With dielectric-dependent PBE0, we obtain for SixGe1−xO2 (x = 0.9) on GaN (remark: a learned potential made the glass) a calculated forbidden gap width of the dielectric of 9.24 eV.
Calculations on YOF(0001)/TeO3(0001) with r2SCAN+rVV10 with HSE06 band edges yield a VBO (YOF relative to TeO3) of 2.22 eV and a CBO (YOF relative to TeO3) of 5.74 eV.
With r2SCAN meta-GGA, we obtain for rhombohedral CsScHf3Zr8N16 (R-3m) a volume per atom of 16.6 Å3/atom.
With r2SCAN meta-GGA, we obtain for InGaAs2(110) covered by Ni2Si an areal energy density of the interface of 1.38 J/m2.
With r2SCAN+rVV10 with HSE06 band edges, we obtain for the Au(110)/Na2Te(110) interface, coincidence cell 4 (remark: this method failed a lab check: a barrier's change between two metals on one substrate) a φBn of 0.977 eV and a φBp of 1.74 eV.
With DD-RSH-CAM with spin-orbit coupling, we obtain for rhombohedral calcium hafnium oxide CaHfO3 (R-3) a calculated band gap of 8.11 eV.
Calculations on orthorhombic Mg2Zn2InNS4 (Pca2_1) with r2SCAN meta-GGA yield a volume per atom of 19.8 Å3/atom.
With r2SCAN+rVV10, we obtain for Zr(0001) on a KMgF3(110) substrate an interlayer distance at the interface of 2.36 Å.
With r2SCAN+rVV10 with HSE06 band edges, we obtain for hexagonal ZnS(10-10) [4H polytype]/Bi2O2S(110) a VBO (ZnS relative to Bi2O2S) of -0.399 eV and a CBO (ZnS relative to Bi2O2S) of 1.71 eV.
Calculations on NaBeAs (P63/mmc) with r2SCAN meta-GGA yield a magnetization M of 0.00 μB/atom.
With r2SCAN+rVV10, we obtain for InGaAs2(100) [zincblende (110)] on top of InN(11-20) a work of interfacial separation of 1.02 J/m2, a shortest interfacial contact distance of 1.98 Å and a potential step due to the interface dipole of 0.136 eV.
With r2SCAN+rVV10, we obtain for MgV2O6(001) on top of ZnV2O6(001), coincidence cell 2 a work of interfacial separation of 1.74 J/m2, a shortest interfacial contact distance of 2.11 Å and a potential step due to the interface dipole of 0.0620 eV.